Calculated properties

α-quartz silica, O–Ge defect pair (O_i–Ge_Si), charge +2, spin 1, about C1 symmetry, nucleus: O with 2 Si at 1.62 Å, 2.93 Å from the atom with the most spin by HSE06 => isotropic ¹⁷O hyperfine constant A_iso -1.52 MHz, ¹⁷O axial hyperfine parameter b with A∥ = a + 2b -0.82 MHz, oxygen-17 quadrupole coupling constant (QCC) -5.31 MHz, asymmetry parameter η 0.33, spin density integrated over the atom's Voronoi cell 0.006 electrons, net p-electron spin within the atom's projector augmented-wave sphere 0.005 electrons
m-hafnia, Si-on-Hf substitution, charge -1, spin 1/2, about C1 symmetry, nucleus: O with 3 Hf at 2.07 to 2.13 Å, 2.76 Å from the atom with the most spin by DD-PBE0 on HSE06 geometries => isotropic ¹⁷O hyperfine constant A_iso -45.3 MHz, ¹⁷O axial hyperfine parameter b with A∥ = a + 2b -4.75 MHz, oxygen-17 quadrupole coupling constant (QCC) 0.90 MHz, spin density integrated over the atom's Voronoi cell 0.052 electrons